First-principles data

compound	space group	system	functional	remark	result
FeO6RuSc2	Pmm2	-	DFT (r2SCAN)	doubtful	net magnetization 0.33 Bohr magnetons per atom
WMoN2	P3m1	at 2 GPa	revPBE	-	N(E) within ~0.2 eV of EF 0.353 states/eV per atom